First-principles data

La5Pb3As (P63/mcm) was studied in r2SCAN meta-GGA, where its interband ε2 (0.5 eV) equals 25, its interband ε2 (0.75 eV) equals 28, its interband ε2 (1 eV) equals 28, its interband ε2 (1.25 eV) equals 15, its interband ε2 (1.5 eV) equals 14 and its interband ε2 (2 eV) equals 17.